Compound; System; Theory; Remark; Shortest edge length of the pseudo-cubic unit cell [angstrom]; Intermediate axis length of the pseudocubic unit cell [angstrom]; Largest pseudocubic lattice parameter [angstrom]
HfO2:Lu (12.5 cat%) in the monoclinic P21/c phase with compensating V_O on 3.12% of sites; 0 GPa, Hf28Lu4O62 quasirandom supercell, single configuration; LDA; not checked against measurements; 5.100; 5.140; 5.251
antipolar orthorhombic (Pbca) HfO2 with Mg on 3.12% of the cation sites and compensating vacancies on 1.56% of the O sites; clamped to the polar phase's (001) plane at -1% biaxial strain, in its own lowest orientation, one quasi-random Hf31MgO63 cell; GGA-PBEsol; not checked against measurements; 4.965; 5.081; 5.168
tetragonal (P42/nmc) Hf0.5Zr0.5O2 with Y on 6.25% of the cation sites and compensating vacancies on 1.56% of the O sites; clamped to the polar phase's (111) plane at +1% biaxial strain, in its own lowest orientation, one quasi-random Hf15Zr15Y2O63 cell; GGA-PBEsol; "not checked against measurements; the tetragonal cell is distorted, and is tetragonal only on average"; 5.083; 5.102; 5.188
In-doped antipolar orthorhombic Pbca Hf0.5Zr0.5O2 with 12.5% In on the cation sites and 3.12% charge-compensating O vacancies on the O sites; 0 GPa, Hf14Zr14In4O62 quasirandom supercell, single configuration; GGA-PBEsol; not checked against measurements; 5.047; 5.068; 5.231
polar orthorhombic (Pca21) HfO2 with Al on 6.25% of the cation sites and compensating vacancies on 1.56% of the O sites; clamped to the polar phase's (111) plane at +3% biaxial strain, in its own lowest orientation, one quasi-random Hf30Al2O63 cell; r²SCAN+rVV10; "not checked against measurements; the best-oriented polar phase is strongly distorted"; 5.065; 5.111; 5.221
P21/c HfO2 with 6.25% of the cations replaced by La and 6.25% by Ta; 0 GPa, Hf28La2Ta2O64 quasirandom supercell, single configuration; r²SCAN; not checked against measurements; 5.151; 5.208; 5.331
Ca-doped antipolar orthorhombic Pbca ZrO2 with 3.12% Ca on the cation sites and 1.56% charge-compensating O vacancies on the O sites; on a (111) polar-phase template at 0% epitaxial strain, in its own energetically favored orientation, one Zr31CaO63 quasirandom configuration; GGA-PBEsol; not checked against measurements; 5.039; 5.092; 5.259
m-HfO2 (P21/c); on a (101) polar-phase template at +1% epitaxial strain, each phase in its own minimum-energy orientation; r²SCAN+rVV10; "not checked against measurements; the monoclinic phase is strongly distorted"; 5.069; 5.122; 5.527
monoclinic (P21/c) HfO2 with Nb on 3.12% of the cation sites and N on 1.56% of the anion sites; stress-free, one quasi-random Hf31NbO63N cell; LDA; not checked against measurements; 5.047; 5.135; 5.220
tetragonal (P42/nmc) HfO2 with V on 12.5% of the cation sites and compensating vacancies on 3.12% of the cation sites; stress-free, one quasi-random Hf27V4O64 cell; GGA-PBEsol; "not checked against measurements; the tetragonal cell is distorted, and is tetragonal only on average"; 5.028; 5.036; 5.225
co-substituted antipolar Pbca-ZrO2 with Gd at a cation fraction of 3.12% and F at an anion fraction of 1.56%; 0 GPa, Zr31GdO63F quasirandom supercell, single configuration; LDA; not checked against measurements; 4.998; 5.045; 5.219
monoclinic (P21/c) HfO2 with Sc on 3.12% of the cation sites and F on 1.56% of the anion sites; stress-free, one quasi-random Hf31ScO63F cell; LDA; not checked against measurements; 5.051; 5.138; 5.217
tetragonal (P42/nmc) Hf0.5Zr0.5O2:Sr with Sr at a cation-site fraction of 6.25% and compensating V_O at an O-site fraction of 3.12%; on a (001) polar-phase template at -2% epitaxial strain, in its own energetically favored orientation, one Hf15Zr15Sr2O62 quasirandom configuration; r²SCAN; "not checked against measurements; the tetragonal cell is distorted, and is tetragonal only on average"; 4.957; 5.184; 5.233
tetragonal (P42/nmc) Hf0.5Zr0.5O2:Al with Al at a cation-site fraction of 6.25% and compensating V_O at an O-site fraction of 1.56%; on a (001) polar-phase template at +1% epitaxial strain, in its own energetically favored orientation, one Hf15Zr15Al2O63 quasirandom configuration; r²SCAN+rVV10; "not checked against measurements; the tetragonal cell is distorted, and is tetragonal only on average"; 5.052; 5.069; 5.293
m-ZrO2 (space group P21/c) with substitutional La at 12.5% and Si at 6.25% of cation sites plus charge-compensating vacancies at 3.12% of O sites; 0 GPa, Zr26La4Si2O62 quasirandom supercell, single configuration; r²SCAN+rVV10; not checked against measurements; 5.228; 5.249; 5.355
tetragonal (P42/nmc) Hf0.5Zr0.5O2 with La on 6.25% of the cation sites and P on 6.25% of the cation sites; stress-free, one quasi-random Hf14Zr14La2P2O64 cell; LDA; "not checked against measurements; the tetragonal cell is distorted, and is tetragonal only on average"; 5.054; 5.080; 5.144